zinc-blende GaAs in F-43m, Ga on As's site next to N on As's site, charge -1, spin 1/2, about C1 symmetry / r2SCAN on HSE06 geometries / N↑ − N↓ summed over all As atoms 0.40 electrons / N↑ − N↓ summed over all Ga atoms 0.60 electrons / N↑ − N↓ summed over all N atoms 0.00 electrons
GaN (gallium(III) nitride), Ca–As complex (Ca$_{\mathrm{Ga}}$–As$_{\mathrm{N}}$), defect charge 0, electron spin 1/2, point symmetry close to C_3v / DFT-HSE06 / N↑ − N↓ summed over all As atoms 0.61 electrons / N↑ − N↓ summed over all Ca atoms 0.09 electrons / N↑ − N↓ summed over all Ga atoms 0.04 electrons / N↑ − N↓ summed over all N atoms 0.26 electrons
low quartz (silicon dioxide), Hf–As complex (Hf$_{\mathrm{Si}}$–As$_{\mathrm{Si}}$), defect charge 0, electron spin 1/2, point symmetry ~C1 / PBEsol on HSE06 geometries (remark: this charge is never the stable one) / N↑ − N↓ summed over all As atoms 0.40 electrons / N↑ − N↓ summed over all Hf atoms 0.00 electrons / N↑ − N↓ summed over all O atoms 0.57 electrons / N↑ − N↓ summed over all Si atoms 0.02 electrons